Computed values

transition-state theory on rev-vdW-DF2//r²SCAN+rVV10 gives the reaction O-SiMe3* + MoO2Cl2 → O-MoO2Cl* + SiMe3Cl (inhibitor's displacement; following O-H* + SiMe3(NMe2) → O-SiMe3* + HNMe2; the grafted Si is bonded to one O of the surface) on silanol-terminated SiO2(101) in the α-cristobalite structure, αOH = 4.9 OH/nm² (single silanols only) (1.63 nm² supercell) (remark: not checked against measurements) a log10(k/s⁻¹) from the adsorbed state at 300 °C of -6.2 and a log10(k/s⁻¹) from the adsorbed state at 400 °C of -3.7.
transition-state theory on ωB97M-V//r²SCAN+rVV10 with a CCSD(T) cluster correction gives the reaction H* + H* → H2(g) (recombinative desorption) with one atom from each of two neighbouring top atoms that aren't dimerised (SiH-H and SiH-H) on biaxially strained H-covered Si(001)-(2×1), ε = −1.5% (2.29 nm² supercell) (remark: r2SCAN+rVV10 missed its lab check on barriers; a lower path may exist) a log10 of the rate constant in s⁻¹ at 400 °C of -8.5, a log10 of the rate constant in s⁻¹ at 600 °C of -3.5, a log10 of the rate constant in s⁻¹ at 800 °C of -0.3 and a log10 of the rate constant in s⁻¹ at 1000 °C of 1.9.
transition-state theory on r²SCAN+rVV10 gives the reaction GeH3SiH3(g) + H* → GeH3* + SiH4(g) (exchange with a surface group; the molecule's Ge atom gives one of its own H atoms to the leaving group, and takes the surface's) at a surface Ge atom next to Ge on 2×1-reconstructed silicon (001) surface passivated with hydrogen (cell area 2.36 nm²) (remark: not checked against measurements) a log10(k/s⁻¹) from the adsorbed state at 800 °C of 6.4.